Simulation summary

| Compound | Space group | System | Method | Remark | Result |
|---|---|---|---|---|---|
| gaseous AlMe2(NHtBu) | - | name: (tert-butylamido)dimethylaluminium | CCSD(T)//ωB97X-D3(BJ) | - | vertical ionization energy 8.64 eV |
| amorphous oxide with a metal composition of In:Ga:Zn = 10:1:1 | - | In atom (bonded to 5 O at 2.06 to 2.28 Å), quenched, defect-free, sample ID 6 | r2SCAN with semicore states | such values missed their lab check, which had only other elements; a learned potential made the glass | quadrupole coupling C_Q of ¹¹⁵In 202 MHz |
| reaction Rh(EtCp)(CO)2* → Rh(cyclo[C(CHCH3)CHCHCHCH])(CO)2* + H* on Rh(111) precovered with 10.2 O per nm² | - | cell cross-section 1.57 nm^2 | harmonic transition-state theory on r2SCAN+rVV10//rev-vdW-DF2 | the same calculation in rev-vdW-DF2 missed its lab check on clean surfaces' barriers; the barrier may be far too high, as the path may not begin at the reactant's lowest pose; the slab's lower magnetic state isn't used; may be too fast, as any rise to the separated fragments isn't counted | log10 of the forward rate constant in s⁻¹ (200 °C) -0.1; log10 of the forward rate constant in s⁻¹ (300 °C) 2.3; log10 of the forward rate constant in s⁻¹ (400 °C) 3.9; log10 of the reaction probability per collision from the gas (300 °C, if the layer doesn't block it) 0.0 |
| gas-phase oxidative-addition intermediate (reactants CuI + CH4, product CuH(CH3)I) | - | S = 0, new bonds formed and old bonds not yet broken | r2SCAN-D4//ωB97X-D3(BJ) | not checked against measurements | enthalpy at 298 K relative to the separated reactants -73.2 kJ/mol |
| ruthenium monosilicide | Pm-3m | biaxial tension, εxx = εyy, σzz = 0, z ⊥ (110) | DFT (r2SCAN) | - | biaxial modulus (at small strain) 422 GPa |
| clean (010) surface of β-Ga2O3 | - | surface Ga atom (bonded to 5 O; 1.6 Å below the adsorbate-free surface's top heavy atom) beside reacted SiH(NMe2)3 (split into C4H12N2Si (on Ga and O), H (on Ga) and C2H6N (on Ga)), 0.73 nm⁻² coverage | HSE06 ΔSCF on r2SCAN+rVV10 geometries | its lab check passed, but had no case like this; the surface is metastable, as it has a lower form; other products may be lower | core-level Ga 2p3/2 binding-energy shift (relative to the substrate's own line) 0.00 eV |
| GaEt3 adsorbed on α-cristobalite SiO2(101) with 4.9 F per nm² | - | intact molecule, surface coverage 0.61 nm^-2 | HSE06-D3//r2SCAN+rVV10 | not checked against measurements | adsorption energy (negative if bound) -0.62 eV |
| SrF2 (111) | - | reaction Sr* + 2 F* + 2 Hacnac(g) → Sr vacancy + Sr(acnac)2(g) + 2 HF(g) (acnac = 4-iminopent-2-en-2-olate) at a top Sr atom (originally bonded to 7 F), 1.29 nm^2 surface supercell | RPBE//r2SCAN+rVV10 | r2SCAN+rVV10 missed its lab check on which materials etch | overall reaction energy per atom removed 5.24 eV |
| Ta4N5 | I4/m | dissolved Rh, rich limits set by the pure elements or spontaneous vacancies, ignoring other compounds | optB86b-vdW on r2SCAN geometries | not checked against measurements | equilibrium activation energy of diffusion as an interstitial, from its most stable site (Ta-rich) 6.29 eV; equilibrium activation energy of diffusion as an interstitial, from its most stable site (N-rich) 5.15 eV |
| HfZrO4 | Pc | C on O's site next to La on Zr's site, polar orthorhombic phase, Hf and Zr in alternate (001) planes, charge -1, on the O site with 2 Hf at 2.13 to 2.25 Å and 2 Zr at 2.13 to 2.26 Å, atom: C with 1 O at 1.57 Å, 2 Hf at 2.12 to 2.36 Å, 1 Zr at 2.13 Å and 1 La at 2.47 Å, part of the defect | PBEsol ΔSCF on r2SCAN geometries | such values missed their lab check | core-level C 1s binding-energy shift (relative to C on O's site at charge -2) 2.47 eV |
| gallium arsenide | - | As on the Ga site neighboring a Ga vacancy defect, charge 0, spin 1/2, about C1 symmetry, nucleus: As with 3 Ga at 2.41 to 2.45 Å, 3.67 Å from the atom with the most spin | hybrid DFT (HSE06) | probably depends on the cell's size; the isotropic part lacks core polarization; in a test radical the isotropic part was over 25% off the all-electron value | principal ⁷⁵As hyperfine value (smallest in size) 89.4 MHz; principal ⁷⁵As hyperfine value (middle in size) 90.9 MHz; principal ⁷⁵As hyperfine value (largest in size) 138 MHz |
| N vacancy near the Si3N4/Al0.25Ga0.75N interface, polar faces of Al0.25Ga0.75N | - | 5.8 Å into the Al0.25Ga0.75N from interface 2, the N face, (000-1), of Al0.25Ga0.75N against Si3N4, total charge +2, reaction: H in the N vacancy → the vacancy + H on a nearby anion | r2SCAN + harmonic transition-state theory | one path at one site in one model; only H's modes are counted; no tunnelling; not checked against measurements | kinetic isotope effect on the forward rate, hydrogen over deuterium (at 125 °C) 1.3; kinetic isotope effect on the forward rate, hydrogen over deuterium (at 400 °C) 1.4 |
| amorphous ternary oxide containing gallium and zinc in a mole ratio of 1 to 2 | - | Zn atom (bonded to 4 O; 3.84 Å from the defect) (the lower in shift of 2 such) at an O vacancy (charge 0; the missing O was bonded to 4 Zn; nearest metals Zn at 1.5 Å, Zn at 1.6 Å, Zn at 1.9 Å, Zn at 2.2 Å and Zn at 3.1 Å) | DFT (r2SCAN) | not checked against measurements; a learned potential made the glass; with the core hole its sign may differ | initial-state Zn 1s binding-energy shift (relative to its element's mean in the defect-free film) 0.06 eV; initial-state Zn 1s binding-energy shift (relative to the same atom without the defect) 0.05 eV |
| ferroelectric orthorhombic hafnium oxide | - | Mg replacing Hf neighboring Si replacing Hf, charge -3, spin 1/2, about C1 symmetry, nucleus: Mg with 6 O at 2.11 to 2.27 Å, part of the defect, 3.19 Å from the atom with the most spin | PBEsol on HSE06 geometries | the electron may be partly the host's own; the sign means little, as η is near 1 | quadrupole coupling eQVzz/h of ²⁵Mg 4.16 MHz |
| MoF6 on the (111) face of fluorinated bixbyite Y2O3 with 3.1 bridging F/nm² | - | intact molecule, surface coverage 0.52 nm^-2 | HSE06-D3//r2SCAN+rVV10 | not checked against measurements; partly dissociated, with a bond stretched by over 18%; a bond of the surface opens | adsorption energy (negative if bound) -2.98 eV |
| Si32C16O48H32 model of organosilicate glass (SiCOH) in which one bridge in four is CH2 | - | reaction Si-C + CH3OH → Si-OCH3 + H-C of one molecule with one Si-C bond, for one 1.86 Å Si–C bond selected for low transition-state energy, attacked Si coordinated by 3 O and 1 C, leaving C by 2 H and 2 Si, at 108°, 111° and 114° to the breaking bond | PBE0-D3(BJ) on r2SCAN+rVV10 geometries | not checked against measurements; the glass is a bond-switching model | energy of the molecule beside the bond before it reacts (relative to the free gas and the empty glass) -0.43 eV |